Simulation summary

crystal	space group	case	theory	result	experiment
VInSbF6	P3	+2% biaxial strain in the (0001) plane, other dimensions held	LDA+U	net magnetic moment 0.33 μB per atom	-
Ca3SeC3	Cmmm	-	PBEsol+D4	computed band gap 0.31 eV	-
KYSSe	R3m	-	PET-OMat-S (machine-learned potential)	volume 27.8 Å³ per atom	-
BaNbCuAs2	I-4m2	-	DFT (PBEsol)	formation energy -0.63 eV per atom	-
CsBrF2	R-3m	+1.5% biaxial strain in the (0001) plane	vdW-DF-C09	volume 22.8 Å³ per atom	-
NbP2 (niobium phosphide)	C2/m	-1% biaxial strain in the (001) plane	DFT (r2SCAN)	computed band gap 0.00 eV	-
SnS2 (tin sulfide)	Fd-3m	-	rVV10	computed band gap 0.93 eV	SnS2 (CdI2 type, P-3m1): band gap = 2.21 eV (single crystal, 300 K, indirect, allowed transitions, optical absorption)
BePbSb2 (beryllium lead antimonide)	I-42d	-1% biaxial strain in the (100) plane	PET-OMAD-S (machine-learned potential)	volume 28.3 Å³ per atom	-